Within rev-vdW-DF2, a sheet of alpha-PtO2 (P-3m1) (2 layers) is found to have an EA of 5.76 eV.